Calculated properties

Task: estimate the PET-MAD-S 1.6 (machine-learned potential) result for TaNb$_{2}$N$_{3}$ (C2/m) (7.5 GPa).
Answer: volume 10.5 Å^3/atom

Task: estimate the DFT (PBEsol) result for ordered ZnGe$_{0.5}$Si$_{0.5}$N$_{2}$ (Pc) (+1% [001] uniaxial strain).
Answer: volume 10.8 Å^3/atom